{"formula": "electron-impact ion-pair formation from gas-phase Ni(O)H giving NiH⁺ and O⁻", "xc": "ωB97M-V//ωB97X-D3(BJ)", "remark": "not checked against measurements; a ground state's spin is unsure", "thermochemical reaction threshold ΔE(0 K) [eV]": 9.96}